First-principles data

ordered Sn0.8Ge0.2Se2 (space group C2/m, monoclinic), atomically thin sheet, 1 layer | r²SCAN+D3(BJ) | cleaving energy 0.30 J m-2
TaBiBa2O6 (space group R-3), iridium atom occupying a bismuth lattice site, site fraction 1/4 | DFT (PBEsol) | a-axis length 5.964 Å | lattice parameter c 14.47 Å | average distance from the impurity site to the 6 nearest atoms 2.140 Å | per-atom volume change ΔV/V0 -4.317 %
RuPt2Al4 (space group R-3m, rhombohedral) | PET-MAD-S 1.6 (machine-learned potential) (remark: without LO-TO splitting) | highest Γ-point phonon frequency 337 1/cm
Mg8AuAl2 (space group Immm, orthorhombic), neutral point defect v(Au), 44-atom cell, from the pure elements | DFT (PBEsol) | E_f 1.90 eV
In4PAs3 (space group Cm) | DFT (PBEsol) | volume 27.5 Å³/atom
Cu3SbS4 (space group Pmn21), Al substituting for Cu (site 2 of 2), 1 in 12 | HSE06 hybrid DFT (remark: doubtful: it includes the strain energy of another functional's geometry) | ΔE_sub -1.07 eV
Ba2In2O5 (space group C2/m, monoclinic), (001) facet, 17.8 Å film | r2SCAN meta-GGA | specific surface energy 1.07 J m-2
Pd3Sn (space group I4/mmm), neutral Sn vacancy, 32-atom cell | r²SCAN+SOC | density of electronic states g(E) within roughly 0.4 eV on either side of the Fermi level 0.448 states/eV per atom